{"compound": "otherwise H-terminated Si(110)", "system": "band of the bend of SiH bonded to three Si (6 modes per cell) at the reacting site before the step SiHCl3(g) → SiCl3* + H* (at two bonded surface atoms (bare Si and bare Si)), 1.3 nm² cell", "method": "DFT-PBEsol", "intensity-weighted band center in the harmonic approximation [cm^-1]": 588}
{"compound": "amorphous SiO2 surface carrying 4.1 × 10¹⁴ OH/cm²", "system": "band of the symmetric Si-Cl stretch of Cl bonded to Si (mixed with the skeletal bend at Si bonded to C, two Cl and O; one mode per cell) at the reacting site after the step O-H* + Si(nPr)Cl3 → O-Si(nPr)Cl2* + HCl, 1.5 nm² cell", "method": "DFT-PBEsol", "remark": "such values missed their lab check in r2SCAN+rVV10; one small patch, and a learned potential made the glass; the product may have lower forms; less sure, as it couples to atoms that were held", "harmonic normal-mode frequency [cm^-1]": 487}